DFT results

| crystal | space group | case | functional | result |
|---|---|---|---|---|
| tetragonal CsIn$_{4}$I$_{5}$ (cesium indium iodide) | I4/m | - | LAK | computed bandgap 2.19 eV |
| monoclinic Cs$_{4}$AuHCl$_{2}$ | P2/m | +1% uniaxial deformation along [010] | HSE06 | mean atomic volume 43.9 Å3/atom |